DFT results

* CoCuHf3InIrSb2 (P3m1, no. 156): HSE06 theoretical band gap 1.02 eV
* CdAl4As4Te (I-4): DD-RSH-CAM with spin-orbit coupling theoretical band gap 2.29 eV